DFT results

Task: estimate the HSE result for Sc2I3Br in C2/m.
Answer: largest absolute integrated magnetization in any Sc atomic sphere 0.58 μ_B

Task: estimate the r2SCAN+rVV10 result for AgBiGeTe3 in Imm2.
Answer: electric field gradient Vzz at Ag -1.97 ×10²¹ V/m², electric field gradient asymmetry η at the silver nucleus 0.11, electric field gradient Vzz at Bi 3.90 ×10²¹ V/m², electric field gradient asymmetry η at the bismuth nucleus 0.52, Bi NQCC (absolute value) 39.8 MHz and highest zero-field quadrupole resonance frequency of the Bi nuclei 6.48 MHz

Task: estimate the r²SCAN result for SrAlOsO5 in C2/c.
Answer: electron mass parallel to the c-axis 0.62 m0, electron effective mass m* parallel to the reciprocal axis a* 12 m0 and electron mass parallel to the b-axis 33 m0

Task: estimate the r²SCAN result for CuMg4O5 in I4/mmm.
Answer: average spin moment per Cu atom including induced moments 1 μ_B